Computed values

At the r2SCAN on HSE06 geometries level, the Al-F pair (Al(Ti)–F(O)) in anatase titania [I41/amd] (charge +1, spin 1/2, about C1 symmetry, nucleus: Ti with 6 O at 1.88 to 2.28 Å, 2.28 Å from the atom with the most spin) (remark: a lower, rearranged state exists) shows an e²qQ/h of ⁴⁷Ti of 27.5 MHz and a N↑ − N↓ in the atom's Voronoi cell of -0.012 electrons.